DFT results

[r²SCAN+rVV10] bare W(110), triisobutylaluminium adsorbed, 1.48 nm² cell: shortest distance from the molecule's C to the surface's W = 2.57 Å, elongation of the molecule's most stretched C-H bond on adsorption = 5 %, net Bader charge of the adsorbed molecule = -0.10 e